Si3GeSn2 [Imm2], +3% uniaxial deformation along [010] / WC / electronic DOS in a window of about ±0.2 eV centered on the Fermi energy 0.140 states/eV per atom
VGaCGe [P3m1], 1.5 GPa / revPBE / electronic DOS in a window of about ±0.2 eV centered on the Fermi energy 0.613 states/eV per atom / near-EF spin polarization -19.38 %
Sn2AuSb2 [C222] / PBEsol+D3(BJ) / electronic DOS in a window of about ±0.2 eV centered on the Fermi energy 0.469 states/eV per atom
GdCu5 [P6/mmm], +1% uniaxial strain along [11-20] / GGA-PBEsol / electronic DOS in a window of about ±0.2 eV centered on the Fermi energy 0.611 states/eV per atom / near-EF spin polarization 3.56 % / maximum site-projected spin moment 6.824 Bohr magnetons / E(ε) − E(0) 0.374 meV/atom / uniaxial stress (tension positive) 1.100 GPa